Ni3AuSe (nickel gold selenide) (Pm-3m) was studied in r²SCAN+rVV10, where its density of states within about 0.2 eV of the Fermi level equals 0.580 states/eV per atom.
La4RhAg3 intermetallic (Pmm2) was studied in DFT (PBEsol), where its density of states within about 0.2 eV of the Fermi level equals 0.923 states/eV per atom.
In6GaBi intermetallic (P4/mmm) ((100) in-plane biaxial strain of +1.5%) was studied in DFT (PBEsol), where its density of states within about 0.2 eV of the Fermi level equals 0.452 states/eV per atom and its mean in-plane stress, positive in tension equals 0.630 GPa.
Within r2SCAN meta-GGA, Ta3Pd2 intermetallic (I4/mmm) ((100) in-plane biaxial strain of +3%) is found to have a density of states within about 0.2 eV of the Fermi level of 0.678 states/eV per atom, an energy relative to the unstrained cell of 9.084 meV/atom and a mean in-plane stress, positive in tension of 2.109 GPa.
RuCoCu2Al2 intermetallic (Fmm2) was studied in HSE06 hybrid DFT, where its density of states within about 0.2 eV of the Fermi level equals 0.196 states/eV per atom, its spin polarisation near the Fermi level equals -7.75 % and its largest spin moment on one atom equals 2.348 μB.
Within MN15-L, Hf2Sn intermetallic (I4/mmm) (biaxially strained by +3% in the (001) plane, cell otherwise fixed) (remark: doubtful: the average over energy may be far from the value at the Fermi level itself, and can even change the other way) is found to have a density of states within about 0.2 eV of the Fermi level of 0.473 states/eV per atom.
Mo8Cr intermetallic (I4/mmm) ((001) in-plane biaxial strain of -1%) was studied in DFT (PBEsol), where its density of states within about 0.2 eV of the Fermi level equals 0.629 states/eV per atom, its energy relative to the unstrained cell equals 5.496 meV/atom and its mean in-plane stress, positive in tension equals -5.924 GPa.
Within r²SCAN-L, Pd6SbTe2 (I4mm) (under an applied pressure of 10 GPa) is found to have a density of states within about 0.2 eV of the Fermi level of 0.567 states/eV per atom.
Within DFT (PBEsol), HfCu4Cd (F-43m) is found to have a density of states within about 0.2 eV of the Fermi level of 0.157 states/eV per atom, a shear modulus (Hill average) of 74.91 GPa, a Young's modulus (Hill average) of 193.0 GPa, an elastic constant C11 of 233.8 GPa, an elastic constant C12 of 111.0 GPa and an elastic constant C44 of 85.56 GPa.
Within OFR2, PtAg intermetallic (R-3m) is found to have a density of states within about 0.2 eV of the Fermi level of 0.692 states/eV per atom and a mean Fermi velocity of 5.260 10⁵ m/s.
Pt2AuSn4 intermetallic (R-3m) ((0001) in-plane biaxial strain of +3%) was studied in TPSS, where its density of states within about 0.2 eV of the Fermi level equals 0.347 states/eV per atom.
URhIn intermetallic (P-62m) was studied in DFT-LDA, where its density of states within about 0.2 eV of the Fermi level equals 2.211 states/eV per atom, its spin polarisation near the Fermi level equals 60.33 % and its largest spin moment on one atom equals 1.598 μB.
Sc3PtCu2Al3 intermetallic (P-62m) was studied in DFT (PBEsol), where its density of states within about 0.2 eV of the Fermi level equals 0.561 states/eV per atom.
Within DFT (PBEsol), ordered VSi0.5Ge0.5 (Pmc21) is found to have a density of states within about 0.2 eV of the Fermi level of 1.058 states/eV per atom, a spin polarisation near the Fermi level of 20.90 % and a largest spin moment on one atom of 0.461 μB.
Within r²SCAN+rVV10, V2MnS4Se2 (P3m1) is found to have a density of states within about 0.2 eV of the Fermi level of 0.347 states/eV per atom, a spin polarisation near the Fermi level of 0.07 % and a largest spin moment on one atom of 3.267 μB.
Within GAM, In3Al2N4As (Imm2) (biaxially strained by +1.6% in the (001) plane, cell otherwise fixed) is found to have a density of states within about 0.2 eV of the Fermi level of 0.090 states/eV per atom, an energy relative to the unstrained cell of 5.527 meV/atom and a mean in-plane stress, positive in tension of 3.520 GPa.
Hf4Pt3Au intermetallic (Pm) was studied in DFT (PBEsol), where its density of states within about 0.2 eV of the Fermi level equals 0.496 states/eV per atom.
Hf2PtGe (hafnium platinum germanide) (P21/m) ((001) in-plane biaxial strain of +1.5%) was studied in r2SCAN meta-GGA, where its density of states within about 0.2 eV of the Fermi level equals 0.571 states/eV per atom, its energy relative to the unstrained cell equals 5.970 meV/atom and its mean in-plane stress, positive in tension equals 3.198 GPa.
Within AM05, Al3Cu4 (I4/mmm) is found to have a density of states within about 0.2 eV of the Fermi level of 0.193 states/eV per atom.
Ti2SnS3Se3 (P3m1) (ε_[1-100] = -0.5%, uniaxial) was studied in BEEF-vdW, where its density of states within about 0.2 eV of the Fermi level equals 0.193 states/eV per atom, its energy relative to the unstrained cell equals 0.249 meV/atom and its uniaxial stress, positive in tension equals -0.494 GPa.
Within DFT (PBEsol), Pt3Mn4 (R3) (remark: not the ground state) is found to have a density of states within about 0.2 eV of the Fermi level of 1.047 states/eV per atom, a spin polarisation near the Fermi level of 30.67 %, a shear modulus (Hill average) of 62.49 GPa, a Young's modulus (Hill average) of 164.5 GPa, an elastic constant C11 of 267.6 GPa and an elastic constant C12 of 114.3 GPa.
Within MS1, Co4Ni4N (cobalt nickel nitride) (I4/mmm) (ε_[001] = +2.4%, uniaxial) is found to have a density of states within about 0.2 eV of the Fermi level of 0.608 states/eV per atom, a spin polarisation near the Fermi level of -51.85 % and a largest spin moment on one atom of 1.703 μB.
Within r²SCAN+rVV10, BaNi3Si (barium nickel silicide) (P4/nmm) (using the BaAu3Si cell parameters) is found to have a density of states within about 0.2 eV of the Fermi level of 0.273 states/eV per atom, a spin polarisation near the Fermi level of -49.22 % and a largest spin moment on one atom of 0.800 μB.
CoSe2 (cobalt selenide) (C2/m) (under an applied pressure of 3 GPa) was studied in HSE06 hybrid DFT, where its density of states within about 0.2 eV of the Fermi level equals 0.152 states/eV per atom.
Ta3NbRu3Co intermetallic (Amm2) (sheared by +3% between the [100] and [001] axes) was studied in r2SCAN meta-GGA (remark: doubtful: the average over energy may be far from the value at the Fermi level itself, and can even change the other way), where its density of states within about 0.2 eV of the Fermi level equals 0.803 states/eV per atom.
Within DFT-LDA, Pt2AgNiSi4 (platinum silver nickel silicide) (Pm) ((001) in-plane biaxial strain of +3%) is found to have a density of states within about 0.2 eV of the Fermi level of 0.326 states/eV per atom.
LaSn intermetallic (Cmcm) was studied in HSE06 hybrid DFT, where its density of states within about 0.2 eV of the Fermi level equals 0.584 states/eV per atom and its mean Fermi velocity equals 4.249 10⁵ m/s.
Within HSE06 hybrid DFT, epsilon-Ag3Sn (Pmmn) is found to have a density of states within about 0.2 eV of the Fermi level of 0.224 states/eV per atom.
Within EV93, NbV5 intermetallic (Cmmm) ((001) in-plane biaxial strain of -1%) is found to have a density of states within about 0.2 eV of the Fermi level of 1.686 states/eV per atom.
IrRhNiAg (Cmm2) was studied in r2SCAN meta-GGA, where its density of states within about 0.2 eV of the Fermi level equals 1.028 states/eV per atom, its mean Fermi velocity equals 3.681 10⁵ m/s, its spin polarisation near the Fermi level equals -35.02 % and its largest spin moment on one atom equals 0.910 μB.
ThSi2-type BaGe2 (I41/amd) was studied in DFT-LDA, where its density of states within about 0.2 eV of the Fermi level equals 0.341 states/eV per atom.
Within r²SCAN+D3(BJ)-ATM, Sc3Hf2N4 (scandium hafnium nitride) (R-3m) (ε_[0001] = -0.5%, uniaxial) is found to have a density of states within about 0.2 eV of the Fermi level of 0.315 states/eV per atom, an energy relative to the unstrained cell of 0.296 meV/atom and a uniaxial stress, positive in tension of -1.561 GPa.